Calculated properties

compound, system, theory, remark, ¹⁷O quadrupolar coupling constant C_Q [MHz]
amorphous InGaZnO₄ cooled from the melt at 3 K/ps, "O atom (bonded to 2 Ga and 1 Zn; 2.77 Å from the defect) at an O vacancy holding one H (charge +1; as H on metal; the missing O was bonded to 1 In, 1 Ga and 2 Zn; nearest metals Ga at 1.9 Å, Zn at 2.1 Å, Zn at 2.5 Å, In at 2.6 Å and Ga at 3.5 Å)", LAK on r²SCAN geometries, such values missed their lab check; a learned potential made the glass, 4.07